- M-phase (P21/c) ZrO₂ (011) film with 8 layers of metal ions and vacuum on both sides, 1 O replaced by 2 F apiece on each surface per 38 Å² cell: one-shot HSE06 on r2SCAN+rVV10 orbitals and geometries (remark: not checked against measurements; the k-mesh can miss a band edge) E_vac − E_CBM(bulk) averaged over both faces 3.63 eV
- M-phase (P21/c) HfO₂ (1̄11) film with 5 layers of metal ions and vacuum on both sides, surface excess of 1 O per 44 Å² on each side, as peroxo species: one-shot HSE06 on r2SCAN+rVV10 orbitals and geometries (remark: not checked against measurements; the k-mesh can miss a band edge) E_vac − E_CBM(bulk) averaged over both faces 2.45 eV
- isolated slab with 5 metal-atom layers built from bulk ferroelectric Pca21 Hf₀.₅Zr₀.₅O₂ in the (111) orientation, spontaneous polarization along c, Hf/Zr/Hf/Zr plane sequence, 1 OH⁻/45 Å² added to the + face, 1 H⁺/45 Å² to the − face: r2SCAN+rVV10 (remark: not checked against measurements; sensitive to the arrangement of H; the k-mesh can miss a band edge) electron affinity of the P+ face measured from the bulk E_C 2.42 eV, electron affinity from the bulk CBM at the negative polar surface 1.87 eV